Computed values

According to hybrid DFT (HSE06), a gallium dopant on a calcium site in cotunnite-type CaF2 (substituted fraction x = 1/8) has a unit cell dimension a of 5.972 Å, a lattice parameter b of 3.613 Å, a unit cell dimension c of 7.062 Å, an average nearest-neighbor distance at the 7-coordinate dopant site of 2.380 Å and a ΔV/V (per-atom volumes) of 1.055 %.

According to DFT (r2SCAN), KRbTeF6 (space group P3) has a unit cell dimension a of 6.436 Å and a unit cell dimension c of 4.177 Å.

At the DFT (r2SCAN) level, Cd substituting for W (14-fold site) in W (space group Pm-3n) (1 in 32) shows a unit cell dimension a of 5.062 Å, an average nearest-neighbor distance at the 14-coordinate dopant site of 2.958 Å and a ΔV/V (per-atom volumes) of 0.450 %.

At the DFT (r2SCAN) level, a niobium dopant on a tin site in orthorhombic SnSrO3 (space group Pnma) (substituted fraction x = 1/8) shows a unit cell dimension a of 5.760 Å, a lattice parameter b of 8.120 Å, a unit cell dimension c of 5.743 Å, an average nearest-neighbor distance at the 6-coordinate dopant site of 1.997 Å and a ΔV/V (per-atom volumes) of 1.321 %.